formula; case; theory; remark; shift of the highest occupied level from its position in the polar Pca2_1 film, using anion alignment [eV]; conduction band minimum relative to that of the polar Pca21 film (aligned at the anions) [eV]
polar orthorhombic HfO₂ (space group 29) with cation-site Mg at 6.25% and compensating O vacancies on 3.12% of the O sublattice; -2% biaxial strain relative to the polar phase's (001) plane, lowest-energy orientation for this phase, one Hf₃₀Mg₂O₆₂ SQS cell; HSE06 on r2SCAN+rVV10 geometries; not checked against measurements; -0.09; -0.16
Ba-substituted Pbca Hf₀.₅Zr₀.₅O₂ (antipolar orthorhombic), Ba/(all cations) = 3.12%, compensating O vacancy site fraction = 1.56%; +3% biaxial strain relative to the polar phase's (111) plane, lowest-energy orientation for this phase, one Zr₁₆Hf₁₅BaO₆₃ SQS cell; HSE06 on r2SCAN+rVV10 geometries; not checked against measurements; -0.03; -0.03